MgIn2Te4 (I-4, no. 82)
functional: r²SCAN+rVV10 with independent particles and HSE06's gap, at long wavelengths
independent-particle birefringence Δn in the long-wavelength limit: 0.021
n(0) (IPA): 2.76

Ag3AuO2 (R-3m, no. 166)
functional: r2SCAN
density: 8.61 g cm⁻³
decomposition energy (negative if stable): 21 meV atom⁻¹
cohesive energy (E_coh): 3.10 eV atom⁻¹

beta-NaAlO2
functional: r²SCAN+rVV10
magnetic moment: 0.00 μB/atom

K2PbO3 (Cmc21, no. 36), gap: own, wavelength: 589, thickness: 500
functional: r²SCAN with independent particles and r²SCANh's gap, at long wavelengths
n(0) (IPA): 1.88
independent-particle birefringence Δn in the long-wavelength limit: 0.087

MgHf4N5 (I4/m, no. 87)
functional: r²SCAN, from the Fermi surface
mean free-carrier plasma frequency ω_pl: 6.21 eV

ZrCu2Zn (Fm-3m, no. 225)
functional: r2SCAN
r2SCAN λ⟨ω²⟩ with spin-orbit correction where applied: 74 meV²
Allen-Dynes logarithmic average frequency ω_ln (r2SCAN, any SOC correction included): 11.1 meV

Mg3GaN (Pm-3m, no. 221)
functional: r2SCAN
average volume per atom: 15.4 A^3/atom

SbSiTe3 (R-3)
functional: HSE06, on the structure from r²SCAN+rVV10, of the electrons alone, at long wavelengths
n (HSE06): 3.857
Δn (HSE06): 1.055

spinel ZnIn2O4, temperature: 300, mass of: In, mass: 27.0
functional: Boltzmann equation in r²SCAN, with In's mass set to 27
share of κ_lat due to interband phonon tunnelling at room temperature (r2SCAN, Boltzmann equation, mass substitution on one element): 4.58 %
4-phonon to total scattering rate ratio τ_4ph⁻¹/τ_tot⁻¹ for heat-carrying modes with one element's mass rescaled (phonon BTE, r2SCAN, 300 K): 4.9 %
κ-weighted median phonon MFP at room temperature with mass substitution on one element (Boltzmann transport, r2SCAN meta-GGA): 90.2 nm
κ_L along a at room temperature (BTE, r2SCAN, one element's mass modified): 19.02 W/m·K
κ_L along b at room temperature (r2SCAN, phonon BTE, modified mass for one element): 19.02 W/m·K
κ_ph ∥ c (300 K, phonon BTE, DFT-r2SCAN, modified mass for one element): 19.02 W/m·K

Cu3Mn3Te8 (R-3m, no. 166)
functional: r2SCAN
modulus of rigidity: 15 GPa
tensile modulus: 42 GPa

Cu5V2O10 (P21/c, no. 14)
functional: r²SCAN+U
maximum zone-center phonon frequency without the nonanalytic correction: 983 cm^-1
fraction of the total IR intensity in the strongest line: 12 %
integrated molar absorption coefficient of the strongest IR line: 1593 km/mol per formula unit
volume-normalised total infrared band strength: 66.08 km/mol per Å³

NaHf3S6 (C2/m, no. 12)
functional: r²SCAN+rVV10
ΔE_f: -1.79 eV atom⁻¹

Zn2TeS (I-42d, no. 122), temperature: 600, bands: hse06, carriers: holes, doping: 19
functional: AMSET without the carriers' screening of phonons (r²SCAN's bands fitted to HSE06's, with spin-orbit coupling)
Seebeck coefficient calculated with AMSET at 600 K and a hole concentration of 10¹⁹ cm⁻³: 382 uV/K
AMSET-calculated p-type power factor maximized over carrier concentration at 600 K: 9.3 μW/(cm K²)
maximum p-type power factor along the best axis at 600 K from AMSET: 11.4 μW/(cm K²)
best-to-worst-axis S²σ ratio at 600 K from AMSET, at the hole concentration that maximises the best-axis S²σ: 1.5
dimensionless figure of merit at 600 K, optimized over hole concentration, for an assumed phonon thermal conductivity: 0.36

Zr2Ir2In (P4/mbm, no. 127)
functional: r2SCAN
degree of current spin polarization (negative when minority-spin dominated): 0.00 %
lowest intraband plasma frequency over all polarization directions: 4.11 eV
highest Drude plasma frequency along any direction: 4.33 eV
resistivity scaling figure of merit ρ_0 × λ: 14.8 10⁻¹⁶ Ω m²
product of bulk resistivity and mean free path along the most favourable axis: 13.5 10⁻¹⁶ Ω m²
product of bulk resistivity and mean free path along the least favourable axis: 18.6 10⁻¹⁶ Ω m²

Y2SnTe (R-3m, no. 166)
functional: the Boltzmann equation for a metal (on r²SCAN's electron-phonon coupling, with PBEsol's spin-orbit correction)
electron mean free path λ at room temperature (r2SCAN, with any SOC correction): 19.8 nm
phonon-limited electrical resistivity at room temperature (r2SCAN, including any spin-orbit correction): 35.99 μΩ cm
300 K resistivity of 8-nm-wide square nanowires from r2SCAN, corrected for spin-orbit interaction where applicable: 112.4 μΩ cm
electron momentum relaxation time at room temperature (Drude model): 34.0 fs
r2SCAN electrical resistivity anisotropy ratio (max/min, including any SOC correction): 1.16
r2SCAN electron-phonon resistivity at room temperature in the lowest-resistivity direction, including any SOC correction: 34.31 μΩ cm

Hf2ZrSi2 (Cmmm)
functional: r2SCAN
density: 9.20 g cm⁻³
decomposition energy (negative if stable): 1 meV atom⁻¹
cohesive energy (E_coh): 6.43 eV atom⁻¹
density of states at the Fermi level: 0.68 per eV per atom

Y2Te (I4/mmm, no. 139), wavelength: 633, thickness: 10
functional: PBEsol, from the optical spectrum
intraband plasma frequency: 3.30 eV

CuHgS2 (I-42d)
functional: HSE06
average volume per atom: 21.3 A^3/atom

Mg2Sn2As3P (C2)
functional: r²SCAN+rVV10
modulus of rigidity: 26 GPa
tensile modulus: 67 GPa

monoclinic ZrO2
functional: r2SCAN
lattice contribution to the thermal conductivity along a at room temperature (Boltzmann transport, r2SCAN functional): 9.85 W/m·K
b-axis lattice thermal conductivity at room temperature from the Boltzmann transport equation with r2SCAN: 11.65 W/m·K
r2SCAN BTE lattice thermal conductivity along c at room temperature: 9.04 W/m·K
thermal-conductivity-weighted median phonon mean free path at room temperature from r2SCAN BTE calculations: 25.1 nm
κ_L (avg., isotopically pure, 300 K, r2SCAN-BTE): 10.37 W/m·K
τ_4ph⁻¹/τ_tot⁻¹ for heat-carrying modes (r2SCAN-BTE, T = 300 K): 4.4 %
lab value: thermal conductivity 7.1 W/(m K) (monoclinic, ceramic, 298 K)

Zn2In2O5 (R3m, no. 160)
functional: r2SCAN
bulk modulus B_0: 154 GPa

Sc2TaB6 (P6/mmm, no. 191)
functional: r2SCAN
ΔE_f: -0.93 eV atom⁻¹

Sc3SnC (310) (Pm-3m, no. 221)
functional: r2SCAN
WF: 3.11 eV

Mg2Ge2AsP3 (C2), (40-1) surface
functional: r2SCAN
γ_surf: 0.85 J/m^2